Calculated properties

- single Rh atom on freestanding pristine monolayer 1T-ZrS2: r2SCAN+rVV10 (remark: not checked against measurements; may not be converged) trans-sheet penetration energy barrier measured from the as-landed position 2.42 eV